When monoclinic CrRu6Ir2 [C2/m, #12] is calculated with DFT-r2SCAN, the worst-axis ρ0λ is 11.4 ×10⁻¹⁶ Ω m². When tetragonal Sr2Ir3AuSn4 [P-4m2, #115] is calculated with DFT-r2SCAN, the worst-axis ρ0λ is 42.1 ×10⁻¹⁶ Ω m². When tetragonal Sr2Cu4InSn3 [P-4m2, #115] is calculated with DFT-r2SCAN, the worst-axis ρ0λ is 17.9 ×10⁻¹⁶ Ω m². We ran DFT-r2SCAN on tetragonal La2Pd4GeSi3 [P-4m2, #115] and found that its worst-axis ρ0λ is 33.0 ×10⁻¹⁶ Ω m². We ran DFT-r2SCAN on tetragonal Sc3Rh4Ge [P4/mmm, #123] and found that its worst-axis ρ0λ is 20.1 ×10⁻¹⁶ Ω m². When tetragonal Ca2Ir4InSn3 [P-4m2, #115] is calculated with DFT-r2SCAN, the worst-axis ρ0λ is 33.0 ×10⁻¹⁶ Ω m². We ran DFT-r2SCAN on hexagonal La3Mg3PdIn2 [P-62m, #189] and found that its worst-axis ρ0λ is 26.1 ×10⁻¹⁶ Ω m². We ran DFT-r2SCAN on Zr2Pd2Sn [P4/mbm] and found that its worst-axis ρ0λ is 25.5 ×10⁻¹⁶ Ω m². When trigonal Ba3Zn2In2Ge4 [P-3m1, #164] is calculated with DFT-r2SCAN, the worst-axis ρ0λ is 414 ×10⁻¹⁶ Ω m². We ran DFT-r2SCAN on monoclinic Fe2Ni2Pd3 [C2/m, #12] and found that its worst-axis ρ0λ is 13.3 ×10⁻¹⁶ Ω m² and its transport spin polarization Pt is 76 %. When monoclinic Ba6PSe2I3 [C2/m, #12] is calculated with r2SCAN+rVV10, the worst-axis ρ0λ is 36.4 ×10⁻¹⁶ Ω m². We ran DFT-r2SCAN on monoclinic Ca2Ni2Ga3 [C2/m, #12] and found that its worst-axis ρ0λ is 25.4 ×10⁻¹⁶ Ω m². When monoclinic Ca2GaN [P21/m, #11] is calculated with DFT-r2SCAN, the worst-axis ρ0λ is 781 ×10⁻¹⁶ Ω m². When triclinic Fe4Ni7Cu [P-1, #2] is calculated with DFT-r2SCAN, the worst-axis ρ0λ is 11.3 ×10⁻¹⁶ Ω m² and the transport spin polarization Pt is 85 %. When tetragonal BaAg2InTe4 [I-42m, #121] is calculated with r2SCAN+rVV10, the worst-axis ρ0λ is 132 ×10⁻¹⁶ Ω m². We ran DFT-r2SCAN on HfCoNiCu [Pmmm] and found that its worst-axis ρ0λ is 52.4 ×10⁻¹⁶ Ω m². We ran DFT-r2SCAN on Ti2Co2Pt [P4/mbm] and found that its worst-axis ρ0λ is 22.7 ×10⁻¹⁶ Ω m². When monoclinic Zr4W2C3P3 [C2/c, #15] is calculated with DFT-r2SCAN, the worst-axis ρ0λ is 32.1 ×10⁻¹⁶ Ω m². When CaAu2Ga [R-3m] is calculated with DFT-r2SCAN, the worst-axis ρ0λ is 20.2 ×10⁻¹⁶ Ω m². We ran DFT-r2SCAN on hexagonal WCrRh6 [P-6m2, #187] and found that its worst-axis ρ0λ is 12.4 ×10⁻¹⁶ Ω m². We ran DFT-r2SCAN on tetragonal HfZrPdAu [P4mm, #99] and found that its worst-axis ρ0λ is 16.3 ×10⁻¹⁶ Ω m². When tetragonal CaNiGa5 [P4/mmm, #123] is calculated with DFT-r2SCAN, the worst-axis ρ0λ is 18.0 ×10⁻¹⁶ Ω m². We ran DFT-r2SCAN on monoclinic La4PdGa [C2/c, #15] and found that its worst-axis ρ0λ is 30.4 ×10⁻¹⁶ Ω m². We ran r2SCAN+rVV10 on Zr3Te4 [P63/m] and found that its worst-axis ρ0λ is 110 ×10⁻¹⁶ Ω m². We ran DFT-r2SCAN on tetragonal CaLa2GeN [P4/mmm, #123] and found that its worst-axis ρ0λ is 24.8 ×10⁻¹⁶ Ω m². When tetragonal Au4In3 [I4/mmm, #139] is calculated with DFT-r2SCAN, the worst-axis ρ0λ is 20.0 ×10⁻¹⁶ Ω m². We ran DFT-r2SCAN on tetragonal Y2RuRh3Si4 [P-4m2, #115] and found that its worst-axis ρ0λ is 18.4 ×10⁻¹⁶ Ω m². We ran DFT-r2SCAN on SrPt2Cd4 [P42/mnm] and found that its worst-axis ρ0λ is 18.6 ×10⁻¹⁶ Ω m². We ran DFT-r2SCAN on ZrTiZnN [Cmcm] and found that its worst-axis ρ0λ is 29.0 ×10⁻¹⁶ Ω m². We ran r2SCAN+rVV10 on Ba2Pd6BiTe [C2/m] and found that its worst-axis ρ0λ is 34.5 ×10⁻¹⁶ Ω m². When orthorhombic Mg2AuZn3 [Fmmm, #69] is calculated with DFT-r2SCAN, the worst-axis ρ0λ is 11.4 ×10⁻¹⁶ Ω m². We ran DFT-r2SCAN on CaNi6In6 [Immm] and found that its worst-axis ρ0λ is 25.5 ×10⁻¹⁶ Ω m² and its transport spin polarization Pt is 2 %.